- ScSe₂TaTe₂ (No. 187): PBE+D3(BJ) D_calc 7.132 g cm⁻³, average distance from each atom to its closest neighbor 2.734 Å, lattice parameter a 3.742 Å, lattice parameter c 12.27 Å, average of the 6 shortest interatomic distances from the Ta site 2.810 Å
- CoMo₃ (No. 65): LDA D_calc 10.46 g cm⁻³, average distance from each atom to its closest neighbor 2.501 Å, lattice parameter a 3.252 Å, b-axis lattice constant 4.138 Å, lattice parameter c 8.182 Å, average of the 8 shortest interatomic distances from the Mo site 2.650 Å
- O₆SnTiYb₂ (No. 123): PBEsol D_calc 8.557 g cm⁻³, average distance from each atom to its closest neighbor 2.069 Å, lattice parameter a 3.899 Å, lattice parameter c 7.772 Å, average of the 12 shortest interatomic distances from the Yb site 2.755 Å
- NbReTe4 (P-6m2): rev-vdW-DF2 D_calc 8.431 g cm⁻³, average distance from each atom to its closest neighbor 2.753 Å, lattice parameter a 3.654 Å, lattice parameter c 13.45 Å, average of the 6 shortest interatomic distances from the Nb site 2.798 Å
- Sc₂SnZn (No. 123): PBEsol D_calc 5.726 g cm⁻³, average distance from each atom to its closest neighbor 2.922 Å, lattice parameter a 3.430 Å, lattice parameter c 6.753 Å, average of the 14 shortest interatomic distances from the Sn site 3.192 Å
- AlB₇P₈ (No. 44): PBE+D3(BJ) D_calc 2.227 g cm⁻³, average distance from each atom to its closest neighbor 1.882 Å, lattice parameter a 3.273 Å, b-axis lattice constant 27.71 Å, lattice parameter c 5.764 Å, mean first-shell distance ⟨R⟩ for the P site 1.886 Å
- tetragonal PbTiO3 (P4mm), +3.6% biaxial strain in the (100) plane: PBEsol D_calc 7.643 g cm⁻³, average distance from each atom to its closest neighbor 1.991 Å, shortest bond length from Ti to its first coordination sphere 1.752 Å, longest Ti–neighbour distance in the first coordination sphere 2.041 Å, (100) out-of-plane strain -2.428 %; vs experiment: unstrained PbTiO3 (macedonite, tetragonal, P4mm): density = 7.82 g/cm³ (natural mineral)
- BiCa₂Cl (No. 156): PBEsol D_calc 3.941 g cm⁻³, average distance from each atom to its closest neighbor 2.883 Å, lattice parameter a 4.645 Å, lattice parameter c 7.319 Å, average of the 6 shortest interatomic distances from the Bi site 3.109 Å
- As₄IP (No. 99): rev-vdW-DF2 D_calc 5.226 g cm⁻³, average distance from each atom to its closest neighbor 2.533 Å, lattice parameter a 3.546 Å, mean first-shell distance ⟨R⟩ for the As site 3.080 Å
- IrNi₂Pt₂Si₄ (No. 156): PBE D_calc 9.888 g cm⁻³, average distance from each atom to its closest neighbor 2.369 Å, lattice parameter a 3.975 Å, lattice parameter c 9.966 Å, average of the 8 shortest interatomic distances from the Ir site 2.559 Å
- MgS (No. 160): PBE D_calc 2.027 g cm⁻³, average distance from each atom to its closest neighbor 2.465 Å, lattice parameter a 4.032 Å, lattice parameter c 78.69 Å, average of the 4 shortest interatomic distances from the Mg site 2.466 Å; vs experiment: MgS (cubic, Fm-3m): density = 2.68 g/cm³ (theoretical density)
- CoFeMn₂ (No. 123): PBE D_calc 8.157 g cm⁻³, average distance from each atom to its closest neighbor 2.453 Å, lattice parameter a 2.837 Å, lattice parameter c 11.37 Å, average of the 8 shortest interatomic distances from the Co site 2.467 Å
- ZnSnO2 (P4/nmm): rev-vdW-DF2 D_calc 5.938 g cm⁻³, average distance from each atom to its closest neighbor 2.079 Å, lattice parameter a 3.885 Å, lattice parameter c 8.006 Å, average of the 4 shortest interatomic distances from the Zn site 2.020 Å
- FSbSr₂ (No. 123): PBEsol D_calc 4.596 g cm⁻³, average distance from each atom to its closest neighbor 2.760 Å, lattice parameter a 5.118 Å, lattice parameter c 4.358 Å, average of the 2 shortest interatomic distances from the Sr site 2.559 Å
- 15R-SZn (No. 160): PBEsol D_calc 4.205 g cm⁻³, average distance from each atom to its closest neighbor 2.320 Å, lattice parameter a 3.787 Å, lattice parameter c 46.48 Å, minimum distance from Zn to any other atom 2.319 Å; vs experiment: a = 3.82, c = 46.8 Å (15R, hexagonal axes); SZn (α, hexagonal, P63mc): density = 3.98 g/cm³
- Ca₂F₃N₃Ru₂ (No. 42): PBE D_calc 3.513 g cm⁻³, average distance from each atom to its closest neighbor 2.006 Å, lattice parameter a 7.536 Å, b-axis lattice constant 13.06 Å, lattice parameter c 7.322 Å, average of the 2 shortest interatomic distances from the Ca site 2.237 Å